## bare buckled-dimer Si(100)-p(2×2) surface, band of the umbrella of CH3 bonded to N (mixed with the antisymmetric deformation of CH3 bonded to Si; 2 modes per cell) at the reacting site after the step SiMe3(NMe2) → SiMe3* + NMe2*, cell covering 1.2 square nanometres
PBEsol results
remark: not checked against measurements; the product may have lower forms
infrared intensity per cell for polarization perpendicular to the surface: 2.9 km/mol

## surface-hydroxylated α-Al₂O₃(0001) with bridge-bonded OH at an areal density of 15.3 nm⁻², band of the O-H stretch of hydrogen-bonded OH bonded to two Al (the highest in wavenumber of 3 such; one mode per cell) at the reacting site after the step O-H* + MoF6 → O-MoF5* + HF, cell covering 1.4 square nanometres
rev-vdW-DF2 results
remark: not checked against measurements; the product may have lower forms
infrared intensity per cell for polarization perpendicular to the surface: 71 km/mol

## amorphous SiO2 with 4.1 OH per nm², band of the antisymmetric C-H stretch of CH3 bonded to C (4 modes per cell) at the reacting site after the step O-H* + O-Hf(NEtMe)3* → (O)2Hf(NEtMe)2* + HNEtMe (earlier: Hf(NEtMe)4 binds at O-H and loses NEtMe as HNEtMe), 1.5 nm² cell
PBEsol results
remark: not checked against measurements; one small patch, and a learned potential made the glass; the product may have lower forms; rough, from few k-points
in-plane IR intensity per cell (x + y): 63 km/mol

## β-Si₃N₄(0001) covered with NH₂ (6.0 nm⁻²) and NH (6.0 nm⁻²), band of the C-H stretch of CH3 bonded to N (the higher in wavenumber of 2 such; 2 modes per cell) at the reacting site after the step N-H* + SiMe2(NMe2)2 → N-SiMe2(NMe2)* + HNMe2, cell covering 1.5 square nanometres
PBEsol results
remark: not checked against measurements; the product may have lower forms; rough, from few k-points
in-plane IR intensity per cell (x + y): 110 km/mol

## (NH₂ + H)/AlN(101̄0) at full coverage (one NH₂ atop each surface Al, one H atop each surface N), band of the free N-H stretch of hydrogen-bonded NH2 bonded to Al (one mode per cell) at the reacting site after the step N-H* + HfCl4 → N-HfCl3* + HCl, cell covering 0.9 square nanometres
PBEsol results
remark: not checked against measurements; the product may have lower forms
infrared intensity per cell for polarization perpendicular to the surface: 0.3 km/mol

## hydroxylated m-HfO₂(001) with 7.6 bridging OH/nm², band of the bend of OH bonded to three Hf (mixed with the bend of OH bonded to two Hf; antisymmetric Hf-O stretch of O bonded to three Hf; the lower in wavenumber of 2 such; one mode per cell) at the reacting site after the step O-H* + HfCl4 → O-HfCl3* + HCl, cell covering 1.1 square nanometres
r²SCAN+rVV10 results
remark: not checked against measurements; the product may have lower forms; less sure, as it couples to atoms that were held
infrared intensity per cell for polarization perpendicular to the surface: 0.0 km/mol

## amorphous InGaZnO4 with 6.9 OH per nm², band of the O-H stretch of hydrogen-bonded OH bonded to In and Zn (one mode per cell), 1.2 nm² cell
PBEsol results
remark: not checked against measurements; one small patch, and a learned potential made the glass
infrared intensity per cell for polarization perpendicular to the surface: 8.4 km/mol

## zinc-blende ZnS(110) slab bearing two intact H₂S, one SH and one H for every three surface Zn atoms, band of the bend of SH bonded to Zn (mixed with the bend of SH bonded to three Zn; one mode per cell), cell covering 1.2 square nanometres
PBEsol results
remark: not checked against measurements
infrared intensity per cell for polarization perpendicular to the surface: 4.0 km/mol

## clean Si0.25Ge0.75(001)-2×1, band of the Si-Si stretch of SiH3 bonded to Si (mixed with the motion of the slab's own bonds; one mode per cell) at the reacting site after the step SiH4(g) → SiH3* + H* (at the two atoms of one dimer (bare Si and bare Si)), cell covering 2.5 square nanometres
r²SCAN+rVV10 results
remark: not checked against measurements; this method's intensities are noisy on Si and Ge, and weak ones by twofold or more; the product may have lower forms
infrared intensity per cell for polarization perpendicular to the surface: 0.3 km/mol